* GeSSe [P3m1, no. 156], sheet, thickness of 2 layers: PBE+D3(BJ) (remark: doubtful) work function Φ 5.92 eV